Computed values

r2SCAN+rVV10 predicts that yttrium and germanium co-doped monoclinic Hf<sub>0.5</sub>Zr<sub>0.5</sub>O<sub>2</sub> (P21/c) on 6.25% and 3.12% of cation sites respectively, with 1.56% of O sites vacant for charge compensation (stress-free, one quasi-random Zr15Hf14Y2GeO63 cell) has an effective coordination number of yttrium of 6.6, an average bond length of Y of 2.255 Å, an effective coordination number of hafnium of 6.6, an average bond length of Hf of 2.123 Å, an effective coordination number of zirconium of 6.6 and an average bond length of Zr of 2.138 Å.

r2SCAN+rVV10 predicts that an anatase TiO<sub>2</sub> supercell of 8 formula units with 1 Y and 1 V substituting for Ti (lowest arrangement found, stress-free, space group Cm) (remark: not checked against measurements; functionals give different space groups) has an Y effective coordination number of 5.8, a maximum Y displacement from the ideal position of 0.00 Å, an average V bond length of 1.790 Å, a shortest V bond length of 1.726 Å, a V effective coordination number of 4.8 and a maximum V displacement from the ideal position of 0.33 Å.

r2SCAN+rVV10 predicts that yttrium and cerium co-doped monoclinic Hf<sub>0.5</sub>Zr<sub>0.5</sub>O<sub>2</sub> (P21/c) on 12.5% and 6.25% of cation sites respectively, with 3.12% of O sites vacant for charge compensation (stress-free, one quasi-random Hf13Zr13Y4Ce2O62 cell) (remark: the monoclinic phase is strongly distorted) has an effective coordination number of yttrium of 6.8, an average bond length of Y of 2.287 Å, an effective coordination number of hafnium of 6.3, an average bond length of Hf of 2.114 Å, an effective coordination number of zirconium of 6.5 and an average bond length of Zr of 2.138 Å.

r2SCAN+rVV10 predicts that the polar Pca2₁ phase of Hf<sub>0.5</sub>Zr<sub>0.5</sub>O<sub>2</sub> with 6.25 cat.% Y and compensating vacancies on 1.56% of O sites ((001) film at -1% biaxial strain, one quasi-random Hf15Zr15Y2O63 cell) has an effective coordination number of yttrium of 6.4, an average bond length of Y of 2.248 Å, an effective coordination number of hafnium of 6.7, an average bond length of Hf of 2.124 Å, an effective coordination number of zirconium of 6.6 and an average bond length of Zr of 2.134 Å.

r2SCAN+rVV10 predicts that Y–Sc co-doped polar o-phase HfO<sub>2</sub> (Pca2_1) with Y on 6.25% and Sc on 6.25% of cation sites, compensated by vacancies on 3.12% of O sites (stress-free, one quasi-random Hf28Y2Sc2O62 cell) has an effective coordination number of yttrium of 6.5, an average bond length of Y of 2.272 Å, an effective coordination number of hafnium of 6.6, an average bond length of Hf of 2.125 Å, an effective coordination number of scandium of 6.2 and an average bond length of Sc of 2.122 Å.

r2SCAN+rVV10 predicts that the polar Pca2₁ phase of HfO<sub>2</sub> with 6.25 cat.% Y and compensating vacancies on 1.56% of O sites ((111) film at -1% biaxial strain, one quasi-random Hf30Y2O63 cell) has an effective coordination number of yttrium of 6.4, an average bond length of Y of 2.246 Å, an effective coordination number of hafnium of 6.7, an average bond length of Hf of 2.123 Å, an effective coordination number of oxygen of 3.4 and an average bond length of O of 2.127 Å.

r2SCAN+rVV10 predicts that ZrO<sub>2</sub> with the monoclinic P21/c structure and dual cation substitution by Y (3.12%) and Nb (3.12%) (stress-free, one quasi-random Zr30YNbO64 cell) has an effective coordination number of yttrium of 6.8, an average bond length of Y of 2.254 Å, an effective coordination number of zirconium of 6.7, an average bond length of Zr of 2.142 Å, an effective coordination number of niobium of 6.4 and an average bond length of Nb of 2.044 Å.

r2SCAN+rVV10 gives the P21/c monoclinic phase of ZrO<sub>2</sub> with Y dopants at 6.25% of cation sites and charge-neutralizing O vacancies at 1.56% of sites (clamped to the polar phase's (111) plane at +1% biaxial strain, in its own lowest orientation, one quasi-random Zr30Y2O63 cell) an effective coordination number of yttrium of 6.8, an average bond length of Y of 2.262 Å, an effective coordination number of zirconium of 6.6, an average bond length of Zr of 2.131 Å, an effective coordination number of oxygen of 3.3 and an average bond length of O of 2.133 Å.